First-principles data

a Si vacancy with added 3 H near the interface of SiO2 on the polar faces of 4H-SiC, 0.7 Å into the 4H-SiC from interface 1, the Si face, (0001), of 4H-SiC against SiO2 by TASK (remark: one site in one model; the same calculation in HSE06 missed its lab check) -> transition level above valence band of 4H-SiC (0/-1) 1.25 eV